Calculated properties

| Formula | Space group | System | Method | Remark | Result |
|---|---|---|---|---|---|
| In-Ga-Zn oxide (amorphous, 1:4:1 metal atomic ratio) | - | Ga atom (bonded to 5 O; 3.35 Å from the defect) at interstitial H (charge +1; as a hydroxyl; nearest metals Ga at 2.4 Å, In at 2.7 Å, Ga at 3.0 Å, Zn at 3.1 Å and Ga at 3.4 Å) | LAK on r2SCAN geometries | such values missed their lab check; a learned potential made the glass | ⁷¹Ga quadrupolar coupling constant C_Q -11.6 MHz |
| Sn atom inserted into amorphous Ta₄₀W₃₅Si₂₅ | - | atom relaxed after insertion at the largest voids, unweighted mean over sites | PBEsol on r2SCAN geometries | the same calculation in r2SCAN missed its lab check; a learned potential made the glass; single hops understate the barrier to diffusion | lowest barrier for a single hop 1.83 eV |
| Rh (rhodium) | Fm3̄m, no. 225 | (111) cleavage with He occupying interstitial sites on the fracture plane, He at the cleaved surface after relaxation, He areal density 4.0 nm⁻², i.e. 1 per 4 in-plane primitive cells, uncharged cell, interlayer spacing 2.19 Å at the cut | DFT (r2SCAN) | r2SCAN probably overstates the clean faces' magnetism; the height means little; the guest has left the surface | height h_He above the highest host surface atom 5.77 Å |
| gas-phase dissociation TiPh(OMe)3⁺ → TiPh(OMe)2⁺ (rearranged) + OCH3 | - | - | ωB97M-V//ωB97X-D3(BJ) | not checked against measurements | D(0 K) 2.64 eV |